* bare amorphous InGaZnO₄, band of the Ga-O stretch of O bonded to Al and Ga (mixed with the Al-O stretch of O bonded to Al and Ga; one mode per cell) at the reacting site after the step AlMe2* → AlMe* + Me* (earlier: AlMe3 monomer dissociates at its bond to Me), 1.2 nm² per periodic cell: r2SCAN+rVV10 (remark: one small patch, and a learned potential made the glass; the product may have lower forms) mean internuclear distance r of the bonds taking part in the stretch 1.790 Å, Cartesian force constant of the bonded pair projected onto the bond axis 18.6 eV/Å², share of the assigned vibration in the band 48 %
* bare (0001)-oriented Ru, band of the C-H stretch of CH3 bonded to N (the lower in wavenumber of 2 such; 2 modes per cell) at the reacting site before the step NMe2* → MeN=CH2* + H* (earlier: NMe2 is adsorbed alone), 1.0 nm² per periodic cell: r2SCAN+rVV10 mean internuclear distance r of the bonds taking part in the stretch 1.111 Å, Cartesian force constant of the bonded pair projected onto the bond axis 24.4 eV/Å²
* α-cristobalite SiO₂(101) with a single-silanol density of 4.9 nm⁻², band of the O-H stretch of weakly hydrogen-bonded OH bonded to Si (the higher in wavenumber of 2 such; 2 modes per cell) at the reacting site before the step O-H* + SiMe2(NMe2)2 → O-SiMe2(NMe2)* + HNMe2, 1.6 nm² per periodic cell: r2SCAN+rVV10 mean internuclear distance r of the bonds taking part in the stretch 0.964 Å, Cartesian force constant of the bonded pair projected onto the bond axis 48.9 eV/Å², hydrogen-bonded H···O separation 2.55 Å
* fluorinated α-Al2O3(1-102), with 8.2 terminal F and 8.2 bridging F per nm², band of the Al-F stretch of F bonded to Al (the higher in wavenumber of 2 such; one mode per cell), 1.2 nm² per periodic cell: rev-vdW-DF2 mean internuclear distance r of the bonds taking part in the stretch 1.639 Å
* bare (111)-oriented Al, band of the Al-O stretch of O bonded to Al and Mo (mixed with the Mo-O stretch of O bonded to Al and Mo; the lower in wavenumber of 2 such; one mode per cell) at the reacting site after the step MoO2Cl2 → MoO2Cl* + Cl*, 1.1 nm² per periodic cell: PBEsol (remark: the product may have lower forms) mean internuclear distance r of the bonds taking part in the stretch 1.829 Å
* otherwise H-covered Si(001)-2×1, band of the symmetric Ge-H stretch of GeH3 bonded to Sn (one mode per cell) at the reacting site after the step Ge2H6(g) → GeH3* + GeH3* (at the two atoms of one dimer (bare Si and bare Sn)), 2.4 nm² cell: PBEsol (remark: the product may have lower forms) mean internuclear distance r of the bonds taking part in the stretch 1.535 Å
* hydroxylated monoclinic HfO2(-111), with 2.3 terminal OH and 2.3 bridging OH per nm², band of the O-H stretch of hydrogen-bonded OH bonded to two Hf (the higher in wavenumber of 2 such; one mode per cell) at the reacting site after the step O-H* + O-Hf(OH)3* → (O)2Hf(OH)2* + H2O (earlier: HfCl4 binds at O-H and loses Cl as HCl, then H2O replaces the grafted group's Cl with OH, releasing HCl (three times)), 1.3 nm² cell: rev-vdW-DF2 (remark: the product may have lower forms) mean internuclear distance r of the bonds taking part in the stretch 0.981 Å
* bare (110)-oriented Mo, band of the antisymmetric W-Cl stretch of Cl bonded to Mo and W (one mode per cell) at the reacting site before the step WCl4* → WCl3* + Cl* (earlier: WCl5 dissociates at its bond to Cl), 1.1 nm² per periodic cell: rev-vdW-DF2 mean internuclear distance r of the bonds taking part in the stretch 2.400 Å
* Si₀.₅Ge₀.₅(100) dimer row with OH on Si and H on Ge in every dimer, alternating side to side, band of the Ge-H stretch of GeH bonded to three Si (one mode per cell) at the reacting site after the step O-H* + MoO2Cl2 → O-MoO2Cl* + HCl, 1.2 nm² per periodic cell: rev-vdW-DF2 (remark: one random arrangement of the alloy; the product may have lower forms) mean internuclear distance r of the bonds taking part in the stretch 1.549 Å
* one-third dissociated H₂S monolayer on zinc-blende ZnS(110) (one molecule per surface Zn, fragments SH and H), band of the S-H stretch of weakly hydrogen-bonded SH2 bonded to Zn (the highest in wavenumber of 4 such; one mode per cell), 1.2 nm² per periodic cell: PBEsol mean internuclear distance r of the bonds taking part in the stretch 1.385 Å
* β-Si3N4(0001) with 6.0 OH and 6.0 NH per nm², band of the symmetric C-H stretch of CH3 bonded to Si (3 modes per cell) at the reacting site after the step O-H* + SiMe3(NMe2) → O-SiMe3* + HNMe2, 1.5 nm² cell: rev-vdW-DF2 (remark: the product may have lower forms) mean internuclear distance r of the bonds taking part in the stretch 1.103 Å
* bare (111)-oriented Rh, band of the symmetric C-H stretch of CH3 bonded to In (2 modes per cell) at the reacting site after the step InMe3 → InMe2* + Me*, 1.0 nm² per periodic cell: rev-vdW-DF2 (remark: the product may have lower forms) mean internuclear distance r of the bonds taking part in the stretch 1.100 Å
* bare (111)-oriented Ir, band of the antisymmetric C-H stretch of CH2 bonded to two C (2 modes per cell) at the reacting site after the step Ru(EtCp)2 → C14H17Ru* + H* (Ru(EtCp)2 dissociates at a C-H bond of an ethyl's CH3), 1.0 nm² per periodic cell: rev-vdW-DF2 (remark: the product may have lower forms) mean internuclear distance r of the bonds taking part in the stretch 1.107 Å
* 4H-SiC(0001), with one OH on each top Si atom, band of the Si-O stretch of OH bonded to Si (the lower in wavenumber of 2 such; 3 modes per cell) at the reacting site after the step O-H* + Hf(NMe2)4 → O-Hf(NMe2)3* + HNMe2, 1.0 nm² cell: r2SCAN+rVV10 (remark: an idealized termination; the product may have lower forms) mean internuclear distance r of the bonds taking part in the stretch 1.652 Å, Cartesian force constant of the bonded pair projected onto the bond axis 23.4 eV/Å²